Crystal & Symmetry & System & Theory & Remark & Surface energy [J/m²] \\
\hline
MnAlSi & I4mm & (110) surface, 4.2 Å film & optPBE-vdW & - & 1.6 \\
YInSnBr6 & P312 & (11-20) surface, 14.8 Å film & DFT-PBEsol & - & 0.2 \\
strontium antimonide (Sr$_2$Sb) & I4/mmm & (100) facet, 9.9 Å thick film & DFT-r2SCAN & - & 0.5 \\
YCaSe$_2$F(100) & P4/nmm & 5.9 Å thick film & PET-MAD-S 1.6 (machine-learned potential) & doubtful: the cell's symmetry or starting geometry may have kept it from a lower structure & 0.9 \\
aluminum selenide (Al$_5$Se$_8$) & F$\bar{4}$3m & (001) facet, 10.4 Å thick film & DFT-r2SCAN & - & 0.1 \\
BaCaAs2 & P-6m2 & (11-20) surface, 7.1 Å film & DFT-PBEsol & - & 0.8 \\
lithium beryllium nitride (LiBeN) & P2$_1$/c & (001) facet, 11.8 Å thick film & DFT-PBEsol & - & 2.6 \\
intermetallic Ba$_2$LaRh(100) & P4/nmm & 6.1 Å thick film & DFT-r2SCAN & - & 0.6 \\
Sc2RuIn & P4/mmm & (110) surface, 4.6 Å film & AM05 & doubtful: it includes the strain energy of another functional's geometry & 1.5 \\
barium gold selenide (Ba$_2$AuSe) & Pmmn & (010) facet, 13.1 Å thick film & DFT (LDA) & doubtful: it includes the strain energy of another functional's geometry & 0.5 \\
lead cadmium telluride (Pb$_2$CdTe$_3$) & Immm & (001) facet, 6.6 Å thick film & DFT-PBEsol & - & 0.5 \\
Bi2 Ir1 & C2/m & (001) surface, 5.8 Å film & SevenNet-l3i5 (machine-learned potential) & doubtful: the cells may differ in a second way, such as a distortion that only some of them made, so their differences needn't come from the stated change & 0.1 \\